formula, system, method, remark, outward kinetic energy left to the Cl once it has escaped (estimated after a recoil of 4.796 eV) [eV], outward kinetic energy left to the Cl once it has escaped (estimated after a recoil of 5.599 eV) [eV]
clean Ge(100)-p(2×2) (buckled dimers) + 6.3 HCl/nm², "recoil ejection of Cl from the surface, kick along the outward normal to the Cl atom, which has 1 Cl-Ge bond to the surface and is outermost, 1.28 nm² cell at 0 K", r2SCAN molecular dynamics, not checked against measurements, 0.04, 1.16